r2SCAN predicts that tetragonal Sr2AgGa3Sn4 [P-4m2] has an ε2^inter(3 eV) of 18 and an ε2^inter(5 eV) of 4.7.
r2SCAN gives orthorhombic Rh2Be7 [Cmcm] an ε2^inter(3 eV) of 11 and an ε2^inter(5 eV) of 6.9.
r2SCAN predicts that tetragonal LaAg2In2 [I4/mmm] has an ε2^inter(0.5 eV) of 42, an ε2^inter(0.75 eV) of 35, an ε2^inter(1 eV) of 23, an ε2^inter(1.25 eV) of 15, an ε2^inter(1.5 eV) of 14 and an ε2^inter(2 eV) of 13.
r2SCAN predicts that monoclinic In2GaSn3 [C2/m] has an ε2^inter(0.5 eV) of 180, an ε2^inter(0.75 eV) of 74, an ε2^inter(1 eV) of 52, an ε2^inter(1.25 eV) of 60, an ε2^inter(1.5 eV) of 39 and an ε2^inter(2 eV) of 14.
r2SCAN predicts that cubic Ac2TlIn [Fm-3m] has an ε2^inter(3 eV) of 6.4 and an ε2^inter(5 eV) of 3.5.
r2SCAN predicts that Sr2Zn6Sn3 [P-62m] has an ε2^inter(3 eV) of 21 and an ε2^inter(5 eV) of 4.9.
r2SCAN predicts that tetragonal Ti3TcRh2 [P4/mmm] has an ε2^inter(0.5 eV) of 52, an ε2^inter(0.75 eV) of 32, an ε2^inter(1 eV) of 26, an ε2^inter(1.25 eV) of 27, an ε2^inter(1.5 eV) of 28 and an ε2^inter(2 eV) of 26.
r2SCAN predicts that tetragonal BaCa2Zn3 [P4/mmm] has an ε2^inter(3 eV) of 5.4 and an ε2^inter(5 eV) of 3.5.
r2SCAN predicts that orthorhombic SrIr2Ga3 [Cmcm] has an ε2^inter(0.5 eV) of 57, an ε2^inter(0.75 eV) of 58, an ε2^inter(1 eV) of 46, an ε2^inter(1.25 eV) of 29, an ε2^inter(1.5 eV) of 20 and an ε2^inter(2 eV) of 11.
r2SCAN predicts that monoclinic V4Fe [C2/m] has an ε2^inter(0.5 eV) of 95, an ε2^inter(0.75 eV) of 67, an ε2^inter(1 eV) of 53, an ε2^inter(1.25 eV) of 42, an ε2^inter(1.5 eV) of 35 and an ε2^inter(2 eV) of 27.
r2SCAN gives ZnSc4Se2S [P2/m] an ε2^inter(3 eV) of 5.8 and an ε2^inter(5 eV) of 6.4.
r2SCAN predicts that HfMoSn [I4mm] has an ε2^inter(0.5 eV) of 0.53, an ε2^inter(0.75 eV) of 14, an ε2^inter(1 eV) of 31, an ε2^inter(1.25 eV) of 33, an ε2^inter(1.5 eV) of 30 and an ε2^inter(2 eV) of 29.
r2SCAN predicts that orthorhombic ScAuZn3 [Imm2] has an ε2^inter(3 eV) of 14 and an ε2^inter(5 eV) of 7.7.
r2SCAN gives tetragonal ZrTi2AuN [P4/mmm] an ε2^inter(0.5 eV) of 25, an ε2^inter(0.75 eV) of 25, an ε2^inter(1 eV) of 38, an ε2^inter(1.25 eV) of 27, an ε2^inter(1.5 eV) of 26 and an ε2^inter(2 eV) of 21.
r2SCAN gives orthorhombic Pt2Zn3 [Fdd2] an ε2^inter(0.5 eV) of 60, an ε2^inter(0.75 eV) of 39, an ε2^inter(1 eV) of 34, an ε2^inter(1.25 eV) of 24, an ε2^inter(1.5 eV) of 18 and an ε2^inter(2 eV) of 15.
r2SCAN predicts that SrAg2In [Pnma] has an ε2^inter(3 eV) of 7.1 and an ε2^inter(5 eV) of 3.6.
r2SCAN predicts that rhombohedral CaCu5 [R32] has an ε2^inter(3 eV) of 12 and an ε2^inter(5 eV) of 5.5.
r2SCAN+rVV10 predicts that La2MgSb2 [P4/mbm] has an ε2^inter(0.5 eV) of 22, an ε2^inter(0.75 eV) of 8.2, an ε2^inter(1 eV) of 8.2, an ε2^inter(1.25 eV) of 17, an ε2^inter(1.5 eV) of 21 and an ε2^inter(2 eV) of 18.
r2SCAN gives NdIr2 [Fd-3m] an ε2^inter(3 eV) of 19 and an ε2^inter(5 eV) of 7.5.
r2SCAN predicts that Ti3RuCu2 [P4/mmm] has an ε2^inter(0.5 eV) of 52, an ε2^inter(0.75 eV) of 34, an ε2^inter(1 eV) of 29, an ε2^inter(1.25 eV) of 25, an ε2^inter(1.5 eV) of 26 and an ε2^inter(2 eV) of 18.
r2SCAN predicts that Ba2Zn4Ge3Si [P-4m2] has an ε2^inter(3 eV) of 20 and an ε2^inter(5 eV) of 7.2.
r2SCAN gives orthorhombic La3In4 [Cmcm] an ε2^inter(3 eV) of 10 and an ε2^inter(5 eV) of 6.8.
r2SCAN predicts that tetragonal ordered Pd7Ga0.5Al0.5 [P4/mmm] has an ε2^inter(3 eV) of 10 and an ε2^inter(5 eV) of 5.2.
r2SCAN predicts that hexagonal TmCuSn [P63/mmc] has an ε2^inter(3 eV) of 10 and an ε2^inter(5 eV) of 9.6.